With HSE, we obtain for strontium incorporated on the aluminum sublattice (SrAl) in AlN (aluminium nitride) (in its lowest form at each charge) (remark: not checked against measurements) a change in defect formation energy at -1.5% volumetric strain under hydrostatic deformation, charge state 0 of 322 meV, a change in defect formation energy at +1.5% volumetric strain under hydrostatic deformation, charge state 0 of -317 meV, a change in defect formation energy at -2% biaxial strain in the (001) plane for charge state 0 of 661 meV, a change in defect formation energy at +2% biaxial strain in the (001) plane for charge state 0 of -698 meV, a change in defect formation energy at -1% strain under uniaxial stress along [100] for charge state 0, most favorable orientation of 104 meV and a change in defect formation energy at +1% strain under uniaxial stress along [100] for charge state 0, most favorable orientation of -133 meV.